Simulation summary

A zirconium dopant on a silicon site adjacent to interstitial oxygen (Zr_{Si}–O_{i}) in α-quartz SiO2 (space group No. 154) (spin-1/2 center with charge +1 and roughly C1 symmetry) was studied in DD-PBE0 on HSE06 geometries, where its combined contribution of all oxygen atoms to the net spin magnetisation equals 1.00 electrons, its combined contribution of all silicon atoms to the net spin magnetisation equals 0.00 electrons and its combined contribution of all zirconium atoms to the net spin magnetisation equals -0.01 electrons.

A ruthenium dopant on a titanium site (Ru_{Ti}) in rutile TiO2 (space group No. 136) (q = 0, S = 1, near-D2h (mmm) point group) was studied in PBEsol on HSE06 geometries, where its combined contribution of all oxygen atoms to the net spin magnetisation equals 0.62 electrons, its combined contribution of all ruthenium atoms to the net spin magnetisation equals 1.29 electrons and its combined contribution of all titanium atoms to the net spin magnetisation equals 0.09 electrons.

Within DD-PBE0 on HSE06 geometries, a ruthenium dopant on a zinc site (Ru_{Zn}) in ZnO (net charge 0, S = 2 spin state, roughly Cs-symmetric) is found to have a combined contribution of all oxygen atoms to the net spin magnetisation of 0.67 electrons, a combined contribution of all ruthenium atoms to the net spin magnetisation of 3.26 electrons and a combined contribution of all zinc atoms to the net spin magnetisation of 0.08 electrons.

Within PBEsol on HSE06 geometries, an antimony dopant on an yttrium site (Sb_{Y}) in bixbyite Y2O3 (q = -3, S = 1/2, 6-fold coordinated Y site with a mean O–Y distance of 2.28 Å, approximate C2 symmetry) (remark: this charge is never the stable one) is found to have a combined contribution of all oxygen atoms to the net spin magnetisation of 0.40 electrons, a combined contribution of all antimony atoms to the net spin magnetisation of 0.47 electrons and a combined contribution of all yttrium atoms to the net spin magnetisation of 0.13 electrons.